Computed values

formula & case & theory & remark & result \\
\hline
reaction SiH3CH3* → CH3* + SiH3* on Si-terminated IrSi(011) (axes b < a < c) precovered with 3.2 (Cp) per nm² & 1.57 nm² cell & optB88-vdW//rev-vdW-DF2 & the same calculation in rev-vdW-DF2 missed its lab check on clean surfaces' barriers; only an estimate, as no saddle converged & E$_{TS}$ − E$_{IS}$, with the adsorbed reactant as initial state 2.27 eV; reverse reaction barrier with respect to separately adsorbed products 3.47 eV; E$_{TS}$ − E(gas-phase reactant) 1.85 eV \\
[B(HO$_2$)(OH)$_2$] dissolved in water & trigonal planar, singlet, ligand bound by 1 O, protonated at O; ligand, in any protonation state: peroxide & ωB97M-V/SMD//B3LYP-D4 with 12 explicit outer waters & - & combined IAO charge of all outer-sphere H2O molecules 0.16 e \\